Calculated properties

## GdAgS2 (R-3m)
DFT-r2SCAN results
remark: without LO-TO splitting
highest zone-center phonon frequency: 273 cm-1